When Rb2WSiN4 (F-43m) is calculated with DFT-r2SCAN, the theoretical density is 5.25 g cm⁻³ and the E_coh is 5.05 eV per atom.
We ran r²SCAN+rVV10 on Bi6Hf9Te16 (P3) and found that its theoretical density is 8.11 g cm⁻³, its formation energy with respect to competing phases is 58 meV/atom, its E_coh is 4.45 eV per atom and its density of states at the Fermi level is 0.26 per eV per atom.
We ran DFT-r2SCAN on orthorhombic Ba6Sr4Ac2Cu3O6N6 (Immm, #71) and found that its theoretical density is 6.15 g cm⁻³, its formation energy with respect to competing phases is 47 meV/atom, its E_coh is 4.75 eV per atom and its density of states at the Fermi level is 0.28 per eV per atom.
We ran DFT-r2SCAN on HfTi2Si6 (Cmcm) and found that its theoretical density is 5.49 g cm⁻³, its formation energy with respect to competing phases is 18 meV/atom, its E_coh is 5.40 eV per atom and its density of states at the Fermi level is 0.20 per eV per atom.
We ran DFT-r2SCAN on hexagonal Cu2Th3S7 (P6_3, #173) and found that its theoretical density is 6.90 g cm⁻³, its formation energy with respect to competing phases is -30 meV/atom and its E_coh is 5.68 eV per atom.
We ran DFT-PBEsol on cubic LiPt2Be (Fm-3m, #225) and found that its theoretical density is 14.72 g cm⁻³, its formation energy with respect to competing phases is 22 meV/atom and its density of states at the Fermi level is 0.23 per eV per atom.
When HfGe2 (Fddd) is calculated with DFT-r2SCAN, the theoretical density is 10.19 g cm⁻³, the E_coh is 5.14 eV per atom and the density of states at the Fermi level is 0.316 per eV per atom.
We ran r²SCAN+rVV10 on trigonal KMg3Sn2Sb3O15 (P-3, #147) and found that its theoretical density is 5.48 g cm⁻³, its formation energy with respect to competing phases is 46 meV/atom and its E_coh is 4.75 eV per atom.
When orthorhombic TaSe2 (Ama2, #40) is calculated with r²SCAN+D4, the theoretical density is 7.98 g cm⁻³ and the formation energy with respect to competing phases is 13 meV/atom. Experimentally, TaSe2 (2H, P63/mmc) has a density of 8.66 g/cm³.
We ran DFT-r2SCAN on orthorhombic Ba2ZnTeF4 (Pmn2_1, #31) and found that its theoretical density is 5.08 g cm⁻³ and its E_coh is 4.65 eV per atom.
We ran DFT-r2SCAN on Y7Ga16Sb (Cm) and found that its theoretical density is 6.12 g cm⁻³, its formation energy with respect to competing phases is 61 meV/atom, its E_coh is 3.84 eV per atom and its density of states at the Fermi level is 0.42 per eV per atom.
When monoclinic Cu2GeS3 is calculated with r²SCAN+rVV10, the theoretical density is 4.54 g cm⁻³, the formation energy with respect to competing phases is 8 meV/atom and the E_coh is 4.01 eV per atom. In experiments on it, the density is 4.36 g/cm³.
When monoclinic Sr16Hf7TeO32 (Pm, #6) (spin-unpolarized) is calculated with PBE0, the theoretical density is 6.35 g cm⁻³.
When Tl13Sb5O2 (P-1) is calculated with r²SCAN+rVV10, the theoretical density is 9.48 g cm⁻³, the formation energy with respect to competing phases is 19 meV/atom, the E_coh is 2.76 eV per atom and the density of states at the Fermi level is 0.12 per eV per atom.
We ran DFT-r2SCAN on orthorhombic LaNiSn (Pnma, #62) and found that its theoretical density is 7.81 g cm⁻³, its formation energy with respect to competing phases is 3 meV/atom, its E_coh is 4.60 eV per atom and its density of states at the Fermi level is 0.68 per eV per atom.
We ran r²SCAN+rVV10 on ZrNb21S36F7 (Cm) (no spin) and found that its theoretical density is 3.48 g cm⁻³, its E_coh is 5.64 eV per atom and its density of states at the Fermi level is 0.269 per eV per atom.
We ran DFT-HSE06 on orthorhombic K5DyO4 (Pmmn, #59) and found that its theoretical density is 3.15 g cm⁻³ and its formation energy with respect to competing phases is 1 meV/atom.
When cubic Ta3Be2Si (Fd-3m, #227) is calculated with DFT-r2SCAN, the theoretical density is 11.93 g cm⁻³, the formation energy with respect to competing phases is 238 meV/atom, the E_coh is 6.28 eV per atom and the density of states at the Fermi level is 0.57 per eV per atom.
We ran DFT-r2SCAN on cubic CaTi7N8 (Fm-3m, #225) and found that its theoretical density is 5.10 g cm⁻³, its formation energy with respect to competing phases is 61 meV/atom, its E_coh is 6.38 eV per atom and its density of states at the Fermi level is 0.41 per eV per atom.
When monoclinic Ag2HgGeTeSe3 (Cm, #8) is calculated with r²SCAN+rVV10, the theoretical density is 6.53 g cm⁻³, the formation energy with respect to competing phases is 30 meV/atom and the E_coh is 2.90 eV per atom.
We ran DFT-r2SCAN on RbKSi2 (P-42c) and found that its theoretical density is 2.26 g cm⁻³, its formation energy with respect to competing phases is 1 meV/atom and its E_coh is 2.87 eV per atom.
We ran DFT-r2SCAN on orthorhombic LuVO4 (Cmcm, #63) and found that its theoretical density is 5.61 g cm⁻³, its formation energy with respect to competing phases is 77 meV/atom and its E_coh is 6.56 eV per atom. Experiment gives LuVO4 (zircon type, I41/amd) a density of 6.23 g/cm³.
When delafossite YCuO2 (R-3m, #166) is calculated with DFT-r2SCAN, the theoretical density is 5.00 g cm⁻³, the formation energy with respect to competing phases is 21 meV/atom and the E_coh is 6.02 eV per atom.
We ran DFT-r2SCAN on cubic Mn5As4 (P-43m, #215) and found that its theoretical density is 4.83 g cm⁻³, its formation energy with respect to competing phases is 123 meV/atom, its E_coh is 3.38 eV per atom and its density of states at the Fermi level is 0.34 per eV per atom.